According to rev-vdW-DF2, the reaction CHC* → C2* + H* on Rh(211) has a TS C···H distance (bond cleavage) of 1.56 Å, a magnitude of the imaginary vibrational wavenumber at the saddle point, slab kept rigid of 812 1/cm, a net adsorbate charge at the transition state from Bader analysis of -0.57 e and a zero-point energy correction to the forward activation energy of -0.14 eV. According to rev-vdW-DF2, the reaction MoCp2* + O* → Mo(cyclo[CCHCHCHCH])(Cp)* + OH* on Mo(321) (remark: the barrier may be far too high, as the path may not begin at the reactant's lowest pose) has a TS C···H distance (bond cleavage) of 1.51 Å, a TS H···O distance (bond formation) of 1.25 Å, a magnitude of the imaginary vibrational wavenumber at the saddle point, slab kept rigid of 1545 1/cm, a net adsorbate charge at the transition state from Bader analysis of -2.91 e and a zero-point energy correction to the forward activation energy of -0.23 eV. At the rev-vdW-DF2 level, CH2(a) → CH(a) + H(a) on RhAl(110)-Al/Rh shows a TS C···H distance (bond cleavage) of 1.68 Å, a magnitude of the imaginary vibrational wavenumber at the saddle point, slab kept rigid of 715 1/cm, a net adsorbate charge at the transition state from Bader analysis of -0.88 e and a zero-point energy correction to the forward activation energy of -0.11 eV. At the rev-vdW-DF2 level, the CH3C(CH)C(CH)CH3* + O* → CH3C(C)C(CH)CH3* + OH* step on the (10-11) surface of Ru shows a TS C···H distance (bond cleavage) of 1.31 Å, a TS H···O distance (bond formation) of 1.41 Å, a magnitude of the imaginary vibrational wavenumber at the saddle point, slab kept rigid of 1296 1/cm, a net adsorbate charge at the transition state from Bader analysis of -1.43 e and a zero-point energy correction to the forward activation energy of -0.14 eV. At the rev-vdW-DF2 level, formation of cyclo[CH2CH2CH2CHCH]* and H* from cyclo[CH2CH2CH2CH2CH]* on the NiSi(111) facet with Ni/Si termination shows a TS C···H distance (bond cleavage) of 1.99 Å, a magnitude of the imaginary vibrational wavenumber at the saddle point, slab kept rigid of 403 1/cm, a net adsorbate charge at the transition state from Bader analysis of -0.73 e and a zero-point energy correction to the forward activation energy of -0.18 eV. At the rev-vdW-DF2 level, C2H5(a) → C2H4(a) + H(a) on NiAl(110)-Al/Ni shows a TS C···H distance (bond cleavage) of 1.50 Å, a magnitude of the imaginary vibrational wavenumber at the saddle point, slab kept rigid of 909 1/cm, a net adsorbate charge at the transition state from Bader analysis of -0.39 e and a zero-point energy correction to the forward activation energy of -0.13 eV. According to rev-vdW-DF2, the reaction Ti(N(CH3)2)* → Ti(CH3NCH2)* + H* on Al-terminated γ-TiAl(110) (remark: the barrier may be too low, as DFT didn't follow the whole path) has a TS C···H distance (bond cleavage) of 1.61 Å, a magnitude of the imaginary vibrational wavenumber at the saddle point, slab kept rigid of 926 1/cm, a net adsorbate charge at the transition state from Bader analysis of -0.40 e and a zero-point energy correction to the forward activation energy of -0.14 eV. According to rev-vdW-DF2, the CH3C(CH)NC(CH3)NC(CH2)CH2* + O* → CH3C(C)NC(CH3)NC(CH2)CH2* + OH* step on the (111) surface of Cu has a TS C···H distance (bond cleavage) of 1.46 Å, a TS H···O distance (bond formation) of 1.25 Å, a magnitude of the imaginary vibrational wavenumber at the saddle point, slab kept rigid of 1630 1/cm, a net adsorbate charge at the transition state from Bader analysis of -1.77 e and a zero-point energy correction to the forward activation energy of -0.17 eV. According to rev-vdW-DF2, the CCCH2CH(O)O* + O* → CCCHCH(O)O* + OH* step on the (110) surface of W has a TS C···H distance (bond cleavage) of 1.48 Å, a TS H···O distance (bond formation) of 1.21 Å, a magnitude of the imaginary vibrational wavenumber at the saddle point, slab kept rigid of 1306 1/cm, a net adsorbate charge at the transition state from Bader analysis of -3.49 e and a zero-point energy correction to the forward activation energy of -0.17 eV. According to rev-vdW-DF2, the reaction CH* + O* → OH* + C* on Co(0001) has a TS C···H distance (bond cleavage) of 1.41 Å, a TS H···O distance (bond formation) of 1.30 Å, a magnitude of the imaginary vibrational wavenumber at the saddle point, slab kept rigid of 1646 1/cm, a net adsorbate charge at the transition state from Bader analysis of -1.29 e and a zero-point energy correction to the forward activation energy of -0.13 eV. According to rev-vdW-DF2, the reaction CH2NH2* → CHNH2* + H* on Si-terminated C49-TiSi2(021) (axes a < c < b) has a TS C···H distance (bond cleavage) of 1.64 Å, a magnitude of the imaginary vibrational wavenumber at the saddle point, slab kept rigid of 1043 1/cm, a net adsorbate charge at the transition state from Bader analysis of -0.95 e and a zero-point energy correction to the forward activation energy of -0.19 eV. According to rev-vdW-DF2, the reaction tmeda* → CH3N(CH2)CH2CH2N(CH3)CH3* + H* on Co/Si-terminated CoSi(100) (tmeda: tetramethylethylenediamine) has a TS C···H distance (bond cleavage) of 1.52 Å, a magnitude of the imaginary vibrational wavenumber at the saddle point, slab kept rigid of 815 1/cm, a net adsorbate charge at the transition state from Bader analysis of -0.20 e and a zero-point energy correction to the forward activation energy of -0.15 eV. According to rev-vdW-DF2, the elementary step cyclo[C(CH2)CHCHCHCH]* + O* -> cyclo[C(CH)CHCHCHCH]* + OH* on the Ir(211) surface has a TS C···H distance (bond cleavage) of 1.67 Å, a TS H···O distance (bond formation) of 1.11 Å, a magnitude of the imaginary vibrational wavenumber at the saddle point, slab kept rigid of 666 1/cm, a net adsorbate charge at the transition state from Bader analysis of -0.84 e and a zero-point energy correction to the forward activation energy of -0.18 eV. At the rev-vdW-DF2 level, CH3C(C)CH3* → CH3C(C)CH2* + H* on the Si-terminated TaSi2(10-12) surface shows a TS C···H distance (bond cleavage) of 1.68 Å, a magnitude of the imaginary vibrational wavenumber at the saddle point, slab kept rigid of 778 1/cm, a net adsorbate charge at the transition state from Bader analysis of -1.89 e and a zero-point energy correction to the forward activation energy of -0.18 eV. At the rev-vdW-DF2 level, CH3CHC* → CH2CHC* + H* on the Al-terminated RuAl(100) surface shows a TS C···H distance (bond cleavage) of 1.51 Å, a magnitude of the imaginary vibrational wavenumber at the saddle point, slab kept rigid of 1336 1/cm, a net adsorbate charge at the transition state from Bader analysis of -1.93 e and a zero-point energy correction to the forward activation energy of -0.16 eV. According to rev-vdW-DF2, C2H5* ⟶ C2H4* + H* at the Si-terminated (011) facet of PtSi (lattice constants b < a < c) has a TS C···H distance (bond cleavage) of 1.97 Å, a magnitude of the imaginary vibrational wavenumber at the saddle point, slab kept rigid of 508 1/cm, a net adsorbate charge at the transition state from Bader analysis of -0.74 e and a zero-point energy correction to the forward activation energy of -0.18 eV.